Calculated properties

compound & space group & method & remark & net magnetic moment [μB/atom] \\
\hline
Pr$_2$YPt$_2$ & R$\bar{3}$ & r²SCAN & 4f moments left out & 0.0 \\
ReNiP & P-62m & r²SCAN & - & 0.0 \\
Ca$_2$(PF$_6$)$_2$ClF & P$\bar{1}$ & r²SCAN & - & 0.0 \\
CaO$_2$ & C2/c & r²SCAN & - & 0.0 \\
BiCdO$_2$Cl & P2$_1$/m & r2SCAN+rVV10 & - & 0.0 \\
Pa$_2$Ni$_6$Ru$_2$P & Amm2 & r²SCAN & - & 0.0 \\
CuGa5Te8 & P-42m & r2SCAN+rVV10 & - & 0.0 \\
LaAg2 & Imma & PBE & - & 0.0 \\